We ran PBE0@PBE on Ge1 N4 Si2 [P2$_{1}$/m] and found that its calculated largest energy gap near the Fermi level is 6.139 eV and its calculated ε(lowest unoccupied) − ε(highest occupied) is 6.139 eV. We ran DFT-PBEsol on the Ga1 In1 Li3 (11-20) surface [R3m] (6.9 Å thick layer) and found that its vacuum work function is 3.92 eV. When Al6P2SbAs3 [Cm] is calculated with DFT-PBE (remark: doubtful), the m$_{e}$* is 0.33 m_e. We ran DFT (LDA) on Nb1 S3 Se4 Te1 W3 [Cm] and found that its ΔH$_{f}$ is -0.73 eV per atom. We ran r2SCAN+D3(BJ) on a nanosheet of Hf1 Ta1 Te4 [P2/m] (1 ML) and found that its vacuum work function is 4.52 eV. When a neutral Al-on-As antisite in wurtzite AlAs [P63mc] (72-atom cell, Al-rich) is calculated with AM05 (remark: doubtful: it includes the strain energy of another functional's geometry), the ΔE$_{f}$ is 2.96 eV. When a P atom occupying a Se lattice site (next to 3 Ti) in a sheet of Se6 Ta1 Ti2 (16.7% P doping) is calculated with DFT-PBEsol, the N(E) within ~0.4 eV of E$_{F}$ is 0.313 states/eV per atom. We ran DFT-PBE on a P atom occupying a Ge lattice site (site 1 of 3) in ordered PbSi$_{1.5}$Ge$_{2.5}$ [I-4m2] (4% P doping) and found that its N(E) within ~0.4 eV of E$_{F}$ is 0.136 states/eV per atom. We ran MACE-MPA-0 (machine-learned potential) on Ta1 W4 Y1 [F-43m] and found that its volume per atom is 18.7 A^3/atom. We ran PET-OMat-S (machine-learned potential) on Mo3Ni2 [C2/m] and found that its Debye temperature Θ$_{D}$ from the average sound velocity is 418.6 K. We ran PET-OMAD-S (machine-learned potential) on a neutral Ir-on-Te antisite (site 2 of 2) in Ir3Te4Se4 [P-1] (33-atom cell, from the pure elements) and found that its ΔE$_{f}$ is 2.35 eV. We ran DFT-PBE on the (101) surface of Mg4SiGe [P4/mmm] (10.9 Å film) and found that its surface energy σ is 0.57 J/m^2.